First-principles data

crystal; symmetry; system; method; remark; result
interstitial O in amorphous In-Ga-Zn oxide (In:Ga:Zn = 4:2:3); -; charge 0, as a peroxide ion, with O bonded to Zn at 1.91 Å, Zn at 2.05 Å, and O bonded to In at 2.13 Å, In at 2.28 Å, In at 2.52 Å; r²SCAN; a learned potential made the glass; "r(O–O) 1.452 angstrom; highest harmonic vibrational frequency of the defect atoms (host fixed) 938 cm⁻¹; average Bader effective charge of the O in question -0.70 e"
parallel two-layer stack with InSe (AbbA sites) below and CdBr2 (CaB sites) above; -; stacking listed bottom to top, anions in uppercase, layers strained to a common in-plane lattice constant; optB86b-vdW; not checked against measurements; "out-of-plane potential difference (top minus bottom, in vacuum) 77.7 mV; in-plane rigid-layer mode frequency 13.3 cm⁻¹; out-of-plane rigid-layer mode frequency 24.4 cm⁻¹"
amorphous HfO2 and amorphous SiO2 between TiN(001) electrodes with 1.7 more O per nm²; -; "C on O's site (2.1 Å into the amorphous HfO2 from the electrode's outer plane; nearest its centre are C at 0.0 Å, Ti at 1.9 Å and Hf at 2.0 Å) in a stack"; PBEsol on r²SCAN geometries; "atoms' shifts narrowly missed their lab check; one small model of the interface; includes a wider rearrangement of the stack"; "defect-induced initial-state O 1s CLS of a single atom at 3.4 Å from the centre of the defect 0.04 eV; defect-induced initial-state Hf 4f CLS of a single atom at 3.6 Å from the centre of the defect -0.07 eV; defect-induced initial-state Ti 2p CLS of a single atom at 3.6 Å from the centre of the defect 0.05 eV"
hydroxylated α-Al2O3(0001), with 15.3 bridging OH per nm²; -; "C atom (bonded to 3 H and C; one of 4 alike) of intact adsorbed Zr(NEtMe)4, coverage 0.73 per nm²"; r²SCAN ΔSCF on r²SCAN+rVV10 geometries; its lab check passed, but had no case like this; binding energy Eb of the carbon 1s level with respect to the vacuum level of the surface without adsorbates (calibrated to one measured line) 289.01 eV
a 6-atom W cluster on Ta(110); -; unreacted with the surface; r²SCAN+rVV10; this method missed its lab check; energy of the heaped or upright form less the flat-lying form 1.79 eV
unmodified tungsten (110); -; ordered monolayer of the phosphonic acid C2H7O3P (R-PO(OH)2 → RPO3H* + ½ H2, R = ethyl), molecules packed at 4.04 per nm², 2 to a cell; BEEF-vdW on rev-vdW-DF2 geometries; "this kind of calculation missed its lab check; such changes were mostly too negative"; work function shift relative to the uncoated surface -2.86 eV
O vacancy near the amorphous-Al2O3/bixbyite-In2O3(001) interface; -; a-Al2O3 side, 0.1 Å from interface 1, local coordination 2 Al + 2 In; TASK; "one site in one model; a nearby site is lower; a lower state of another sort isn't counted; includes a wider rearrangement of the stack; not converged with the cell's size; a lower structure may be missing; the same calculation in HSE06 missed its lab check"; effective correlation energy U_eff at charge state +1 -0.27 eV
c-In2O3; -; Y on the In site, +1 charge state, spin-1/2, at the In site with 6 O neighbors at an average distance of 2.19 Å, near-C2 symmetry; PBEsol on HSE06 geometries; -; "total spin population on the In atoms -0.02 electrons; total spin population on the O atoms 1.02 electrons; total spin population on the Y atoms 0.00 electrons"
(100)-oriented Si0.5Ge0.5 with a 2×1 surface whose dimer atoms each carry one H; -; "etch step (*Si)SiF3 + HF(g) + H2O(g) → *SiH + H2O(g) + SiF4(g) (HF breaking the last Si-Si back bond, with H2O as the proton's relay; once the site has reacted with 2 HF), Si–F = 1.58/1.59/1.59 Å and Si–Si = 2.33 Å at the reacting Si before scission of its 2.33 Å bond, 1.22 nm² supercell"; RPBE//r²SCAN+rVV10; "not checked against measurements; may include the relief of strain in an etched pit; one random arrangement of the alloy"; "reaction energy from separated reactants to separated products -1.72 eV; reaction energy from separated reactants to adsorbed products -1.50 eV; energy change on desorption of both gaseous product molecules -0.22 eV"
isolated neutral Sc–Xe atom pair; -; lowest-energy state found, zero impact parameter, as a function of c.m. collision energy; scalar-relativistic Hartree-Fock; not checked against measurements; "minimum interatomic separation R_min in a collision at 1 eV 2.845 angstrom; minimum interatomic separation R_min in a collision at 3 eV 2.357 angstrom; minimum interatomic separation R_min in a collision at 10 eV 1.932 angstrom; minimum interatomic separation R_min in a collision at 30 eV 1.571 angstrom; minimum interatomic separation R_min in a collision at 100 eV 1.189 angstrom; minimum interatomic separation R_min in a collision at 300 eV 0.889 angstrom"
dissociative electron capture by gaseous WO2Cl2 to give WO2Cl + Cl⁻; -; -; B2GP-PLYP-D3(BJ)//ωB97X-D3(BJ); not checked against measurements; minimum energy thermochemically required for the reaction at 0 K 1.21 eV
amorphous InGaO_x (In/Ga = 1/5); -; "O atom (bonded to 1 In and 2 Ga; 2.87 Å from the defect) at an O vacancy (charge +2; the missing O was bonded to 3 Ga; nearest metals Ga at 1.7 Å, Ga at 2.1 Å, Ga at 2.2 Å, Ga at 2.4 Å and Ga at 3.2 Å)"; r²SCAN; "such values missed their lab check; a learned potential made the glass"; "oxygen-17 quadrupolar coupling C_Q 5.75 MHz; quadrupole asymmetry parameter η 0.85"
fcc Ir; Fm-3m; Sn migration by the vacancy mechanism, path: the lowest for long-range travel, on Ir's site, paired with a vacancy of Ir; RPBE; the same calculation in PBEsol missed its lab check; "ΔVm (> 0 if the migration barrier rises under compression) 3.5 Å3; dE_m/dε for in-plane biaxial strain, (111) plane (ε > 0 in tension, min. over orientations) -142 meV/%; maximum ∂Em/∂ε_biax over orientations, (111) plane, tensile strain positive -88 meV/%; minimum strain derivative of the migration barrier over orientations, uniaxial stress along [100] (tensile strain positive) -161 meV/%; max. dE_m/dε over orientations (uniaxial stress ∥ [100], tensile ε > 0) 32 meV/%"
monoclinic ZrO2; P21/c; Te on O's site, on the O site with 4 Zr neighbours at a mean 2.21 Å, net spin 0 μB at charge +4 and 1 μB at charge +3; HISS; "it has rearranged away from the named sites; one charge is never the lowest (negative U); an unsure charge correction; this method missed its lab check"; "trap level Et − Ev (+4/+3) 3.67 eV; trap depth Ec − Et (+4/+3) 2.46 eV"
electron attachment to an isolated Si(NCO)4 molecule with dissociation into neutral Si(NCO)3 and the NCO⁻ anion; -; -; r²SCAN-D4//ωB97X-D3(BJ); not checked against measurements; minimum energy thermochemically required for the reaction at 0 K 1.72 eV
clean W(110) vs. amorphous SiO2 with 4.1 OH/nm²; -; "initial uptake of dichlorobis(cyclopentadienyl)hafnium after the inhibitor acetylacetone (enol) (100 Pa; a layer with a one-molecule gap in each cell wherever it stays), precursor partial pressure 10 Pa"; transition-state theory on rev-vdW-DF2//r²SCAN+rVV10 (no better than guessing on published processes); "this method missed its lab check on sticking probabilities; first steps on ideal surfaces, not a film's selectivity; one patch of a glass that a learned potential made; the reference surface relaxed to a lower form; the slab has a lower form; this approach missed its lab check on selectivity; uptake on SiO2 may be too low; uptake on W(110) may be too high"; log10 of the uptake rate ratio of W(110) to SiO2 at 150 °C 3.9
trisilylamine adsorbed on bare MgO(100); -; coverage 0.71 per nm², reacted: 2 of its Si on 1 O, its N on 1 Mg, 3 of its H on 1 Mg, rearranged, and in the adsorbate 1 Si-H bond opened and 1 Si-H bond formed; RPBE-D3//r²SCAN+rVV10; "not checked against measurements; other products may be lower"; reactive adsorption energy relative to the gas-phase molecule (negative = exothermic) -1.44 eV
HF adsorbed on bare Cu(100); -; coverage 0.99 per nm², intact; RPA@PBEsol//r²SCAN+rVV10; not checked against measurements; E_slab+ads − E_slab − E_ads,free -0.02 eV
Mo/Mo(110), single adatom at a close-packed step with alternating Mo and Ni edge atoms; -; -; GGA-PBEsol; "the adatom is metastable, as it's lower once it enters or rearranges the surface; the added element's arrangement is assumed"; energy change for attachment to the step from the lower terrace, relative to the terrace site -0.652 eV
H-transfer step from adsorbed CH3N(C)CH2CCH2 to the Ni(111) surface, CH3N(C)CH2CCH2* → CH3N(C)CH2CCH* + H*; -; -; RPBE//rev-vdW-DF2; not checked against measurements; ΔE of reaction with adsorbates at infinite separation -0.68 eV
La2Ni2I; P-6m2; cell and coordinates from the r²SCAN meta-GGA; HSE06 + Boltzmann transport with a constant mean free path; "the same calculation in r2SCAN missed its lab check; without dispersion, so weakly bound layers or chains may lie too far apart; the mean Hall coefficient's sign depends on the scattering that is assumed; so anisotropic that a polycrystal's value can lie far from the mean"; "apparent charge-carrier density from the modulus of the mean Hall constant at 295 K 5.92 ×10²² cm⁻³; Hall mobility μH at 295 K per nanometer of mean free path 0.426 cm²/(V s)"
amorphous SiO2 with 4.1 OH per nm²; -; "tetrakis(dimethylamido)hafnium adsorbed on a full inhibitor layer of 1,3-diisopropylimidazol-2-ylidene (bound by IiPr + H* → C9H17N2*; 0.7 per nm²), 1.45 nm² cell, gas at 10 Pa"; transition-state theory on rev-vdW-DF2//r²SCAN+rVV10; "not checked against measurements; one patch of a glass that a learned potential made; the slab has a lower form; with estimated vibrations"; log10(equilibrium coverage) of the molecularly adsorbed species at 250 °C, as a fraction of sites and with reactions neglected -7.5
Co; P6_3/mmc; random substitution of cobalt by phosphorus, c = 3.1/100 per lattice site, FM starting guess; r²SCAN on PBEsol geometries; this functional tends to overestimate metals' moments; "mean absolute value of the on-site magnetic moments mi 1.69 μ_B; maximum magnitude of the on-site magnetic moment 1.80 μ_B"
bare m-HfO2(-111) surface; -; reaction Hf* + NbF5(g) → [1 Nb in Hf's place, with 1 F adsorbed]* + HfF4(g) at a top Hf atom (originally bonded to 6 O), simulation cell with a 1.31 nm² cross-section parallel to the surface; r²SCAN+rVV10; not checked against measurements; energy of reaction for the conversion -0.68 eV